Computed values

With RPBE//r2SCAN+rVV10, we obtain for an inhibitor layer of (tert-butyl)(dimethylamino)dimethylsilane (bound by SiMe2(tBu)(NMe2) → SiC8H20N* + ½ H2) on clean (110) surface of tungsten (1.48 nm² periodic slab model) (remark: r2SCAN+rVV10 missed its lab check on layers' densities and losses; its electronic state is in doubt) a saturation coverage, until sites run out or further molecules gain over 0.9 eV less than the first of 2.0 molecules per nm². With transition-state theory on ωB97M-V//r2SCAN+rVV10, we obtain for HfCl4 adsorbed on a full inhibitor layer of butyltrihydroxysilane (bound by Si(nBu)(OH)3 + OH* → SiC4H11O3* + H2O; 4.2 per nm²) on amorphous HfO2 with 6.7 OH per nm² (1.19 nm² cell, gas at 10 Pa) (remark: not checked against measurements; one patch of a glass that a learned potential made; the reference layer relaxed to a lower form; with estimated vibrations) a log10(θ) at adsorption-desorption equilibrium for the intact molecule, 250 °C, reactions ignored of -7.0.